DFT-r2SCAN predicts that Ag_i in monoclinic HfO2 (P21/c, No. 14) (M_tot = 0 μ_B at q = +1, M_tot = 1 μ_B at q = 0) (remark: one charge is never the lowest (negative U); the host also self-traps holes; such energies were too low in their lab check) has a vertical emission energy if radiative (hole capture at charge 0) of 3.14 eV. DFT-r2SCAN predicts that N_Ga in GaN (μ_tot(q = +2) = 0 μB, μ_tot(q = +1) = 1 μB, q = +1 in a metastable atomic configuration) (remark: such energies were too low in their lab check) has a vertical emission energy if radiative (electron capture at charge +2) of 1.10 eV and a vertical photoionization energy (hole release from charge +2) of 1.26 eV. DFT-HSE06 gives Be on Si's site in alpha-quartz SiO2 (P3221) (net spin 1 μB at charge +1 and 0 μB at charge 0) (remark: the same atoms are lower as another defect; the spin is unsure; such energies were too low in their lab check) a vertical emission energy if radiative (electron capture at charge +1) of 5.75 eV and a vertical photoionization energy (hole release from charge +1) of 2.07 eV. DD-r²SCAN gives O_N in beta-Si3N4 (at the N site with 3 Si neighbors (average distance 1.74 Å), spin moment 1 μB in the -2 charge state and 0 μB in the -3 charge state, with the -2 charge state in a metastable structure) (remark: it has rearranged away from the named sites; one charge is never the lowest (negative U); such values missed their lab check) a vertical emission energy if radiative (electron capture at charge -2) of 1.67 eV, a vertical photoionization energy (electron release from charge -3) of 3.68 eV, a vertical emission energy if radiative (hole capture at charge -3) of 3.27 eV and a vertical photoionization energy (hole release from charge -2) of 5.28 eV.